First-principles data

Crystal	Symmetry	Case	Method	Remark	Specific surface energy [J/m^2]
CaTiO3	R3c	(01-15) surface	r²SCAN	-	1.48
magnesium silicon nitride(110)	Pmc2_1, No. 26	-	r²SCAN	-	1.78
ZnGaAs3(100)	Pnn2, No. 34	-	r²SCAN	-	0.43
MgHgCd2S4(101)	I-42m, No. 121	-	r²SCAN+rVV10	-	0.72
Pd2H3(110)	Fdd2, No. 43	-	r²SCAN	perhaps lowered by a distortion	0.38
Ba2AgO4(001)	I4/mmm, No. 139	-	r²SCAN	-	0.48
Al2Nb6O11(10-11)	P-3m1, No. 164	-	r²SCAN	may be polar	1.78
BeCdZn2P4(001)	P2_1, No. 4	-	r²SCAN	-	0.63
LuGa3	Pm-3m	(211) surface	GGA-PBEsol	-	1.08
ZrNb9	P4/m	(101) surface	r²SCAN	-	2.33
ZnRuO4(110)	P2/c, No. 13	-	r²SCAN	-	0.66
CaAgI3(100)	C2/c, No. 15	-	r²SCAN	-	0.02
Tb4Ti3O12	P-1	(-121) surface	r²SCAN	-	1.25
ZrWCo(100)	Imma, No. 74	-	r²SCAN	-	2.72
Rb3ReO5(101)	P-42_1m, No. 113	-	r²SCAN	-	0.31
Ta2W3GeSi9(107)	I4mm, No. 107	-	r²SCAN+rVV10	-	2.45
Gd2O3	R-3c	(11-20) surface	r²SCAN	-	1.26
SrHfO3	Pnma	(010) surface	r²SCAN	-	1.32
Ba2Sr(BO3)2(20-1)	C2/c, No. 15	-	r²SCAN	-	0.51
Mg6Ga2N(201)	P4/mmm, No. 123	-	r²SCAN	-	0.98
Ba2PtIn2BiAs2	P3m1	(0001) surface	r²SCAN+rVV10	-	0.82
ScNb4Te4	I4/m	(120) surface	r²SCAN+rVV10	perhaps lowered by a distortion	0.98
LiMnCuAl(110)	F-43m, No. 216	-	r²SCAN	-	1.38
YIrO5	C2/c	(100) surface	r²SCAN	-	0.48
MgCu5Cd4(310)	P4/m, No. 83	-	r²SCAN	-	1.05
BaSrAg2O4	P4/mmm	(101) surface	r²SCAN	-	0.84
ReRuOsB6(001)	Amm2, No. 38	-	r²SCAN	-	2.84
Na5LiAl2F12	R3	(0001) surface	r²SCAN	-	0.42
Sr2PtAs2(001)	Cmc2_1, No. 36	-	r²SCAN+rVV10	-	0.66
Dy5Ga2Sn9	Immm	(112) surface	r²SCAN	perhaps lowered by a distortion	0.81
TaMo3(001)	Immm, No. 71	-	r²SCAN	-	3.03
Na3BaCa3(20-21)	P-6m2, No. 187	-	r²SCAN	-	0.38